Simulation summary

AuSn (space group P6<sub>3</sub>/mmc), NiAs-type, (0001)[1-100] shear, other stress components relaxed; DFT-PBEsol (remark: the same calculation in r2SCAN missed its lab check); ideal shear strength (ISS) taken as the first peak in true stress 3.37 GPa
InN (space group P6<sub>3</sub>mc), wurtzite phase, under pure shear stress on the (0001) plane in the [2-1-10] direction; HSE06 on r2SCAN geometries (remark: the same calculation in r2SCAN missed its lab check); ideal shear strength τ<sub>max</sub> (estimated at the strain where the r2SCAN stress peaks) 9.90 GPa
BAs (space group F-43m), fully relaxed (001)[110] shear deformation; DFT-PBEsol (remark: the same calculation in r2SCAN missed its lab check); ideal shear strength (ISS) taken as the first peak in true stress 30.0 GPa
Si (space group Fd-3m), ordered Ti-for-Si substitution (1 per 16 Si sites), F-43m Si<sub>15</sub>Ti cell, zero net charge, (111)[11-2] shear deformation with all other strains free to relax; DFT-PBEsol (remark: not checked against measurements; the structure may change to another form before the highest stress; the unstrained cell is only metastable, so the peak may mark the guest's rearrangement and not the crystal's failure; earlier instabilities weren't tested; the guest probably rearranges at a first, lower peak); ideal shear strength (a later, higher peak of the true stress) 4.32 GPa
Mo<sub>3</sub>Al (space group Pm-3n), Cr<sub>3</sub>Si-type, (001)[110] shear, other stress components relaxed; DFT-PBEsol (remark: the same calculation in r2SCAN missed its lab check); ideal shear strength (ISS) taken as the first peak in true stress 22.6 GPa
SiC (space group F-43m), fully relaxed (110)[001] shear deformation; DFT-r2SCAN (remark: this method missed its lab check); ideal shear strength (ISS) taken as the first peak in true stress 55.1 GPa; ideal-strength-to-shear-modulus ratio 0.210
InSb (space group F-43m), fully relaxed (111)[11-2] shear deformation; HSE06 on r2SCAN geometries (remark: the same calculation in r2SCAN missed its lab check); ideal shear strength τ<sub>max</sub> (estimated at the strain where the r2SCAN stress peaks) 3.18 GPa
Cu<sub>3</sub>Sn (space group Pmmn), D0a, b < c < a, (001)[010] shear, other stress components relaxed; DFT-PBEsol (remark: the same calculation in r2SCAN missed its lab check); ideal shear strength (ISS) taken as the first peak in true stress 5.59 GPa